CHGNet 0.3.0 (machine-learned potential) gives hexagonal Mo3 N7 W4 (No. 187) ((11-20) biaxial strain, ε = -2.4%) a volume of 10.2 Å³/atom.
r²SCAN gives hexagonal boron nitride (+2% [11-20] uniaxial strain, lateral dimensions fixed) (remark: doubtful) a hole mass (harmonic mean over directions) of 1.084 m_e.